First-principles data

## Br/Ge(100)-(2×1) with Br-Ge-Ge-Br dimers, etch step (*Ge)GeBr3 + HBr(g) → *GeH + GeBr4(g) (HBr breaking the last Ge-Ge back bond; once the site has reacted with 2 HBr), computational cell spanning 1.28 nm² in the surface plane
r²SCAN+rVV10 results
remark: includes the strain of a crowded layer; may include the relief of strain in an etched pit
outward surface dipole change per cell from before to after the step, with any gas-phase product removed: 0.01 e Å

## α-quartz SiO2(10-10) with 7.6 vicinal silanols per nm², etch step (*O)3Si(OH) + H2O(g) + H2O(g) → (*O)2Si(OH)2 + *OH + H2O(g) (H2O breaking the Si-O back bond, with a second H2O as the proton's relay), 1.31 nm² cell
r²SCAN+rVV10 results
outward surface dipole change per cell from before to after the step, with any gas-phase product removed: 0.29 e Å

## Si(100)-2×1 fully terminated by H–Si–Si–H dimers, reaction Si-H* + BMe3 → Si-BMe2* + CH4 (ligand exchange on a hydrogen-ended surface), calculated in a cell of 1.18 square nanometers
r²SCAN+rVV10 results
change in the supercell dipole moment along the outward surface normal from the pre-reaction surface to the TS: 0.16 e Å
net charge on the reacting Si atom from Hirshfeld population analysis of the transition state: 0.09 e
net charge on the reacting H atom from Hirshfeld population analysis of the transition state: 0.03 e
net charge on the reacting B atom from Hirshfeld population analysis of the transition state: 0.02 e
net charge on the reacting C atom from Hirshfeld population analysis of the transition state: -0.10 e
outward dipole moment change Δμ per cell after the reaction step, relative to the surface before it, excluding any gas-phase product: 0.18 e Å